First-principles data

LiFeV(PO4)2(OH)2 (P1); r2SCAN+U shifted to the HSE06 gap; direct-transition absorption onset at α = 1 × 10⁴ cm⁻¹ 3.37 eV; theoretical absorption edge offset above Eg 0.30 eV; direct-transition absorption onset at α = 10 × 10⁴ cm⁻¹ 4.03 eV; α at 589 nm (direct transitions only) 0.00 per μm; ideal PCE at 0.5 μm absorber thickness (direct transitions only) 1.4 %